DFT results

- orthorhombic AlLu2Ni2 [Immm, #71], Fuchs–Sondheimer p = 0, no grain-boundary scattering, averaged over orientations: r2SCAN + a Boltzmann size-effect model (remark: not checked against measurements; its bulk resistivity comes from a calculation that missed its lab check) thin-film resistivity at 295 K and 5 nm thickness 43.7 μΩ cm, thin-film resistivity at 295 K and 10 nm thickness 34.6 μΩ cm, thin-film resistivity at 295 K and 20 nm thickness 29.9 μΩ cm, thin-film resistivity at 295 K and 50 nm thickness 27.2 μΩ cm